compound & symmetry & system & expt. & method & result \\
\hline
Na2MoO4 & Fd-3m & +2% biaxial strain in the (001) plane, other dimensions held & unstrained Na2MoO4 (Fd-3m): optical gap 4.57 eV (absorption edge from [F(R)hv]^2 plot, UV-Vis diffuse reflectance) & HSE06@PBE & calculated band gap 6.29 eV \\
HfZr$_{2}$NbO$_{8}$ & P2/m, monoclinic & - & - & MACE-MPA-0 (machine-learned potential) & heat of formation -3.25 eV per atom \\